Calculated properties

HSE06 run on O hopping along Si⁰-Si³⁺-O at a Si(110)/SiO2 interface, model H (entry 52: Si-Si 2.31 Å, Si-O-Si 146°) at +1.0% strain finished: E_f (relative to the atom in c-Si) = -1.25 eV, ΔE of the hop = 5.19 eV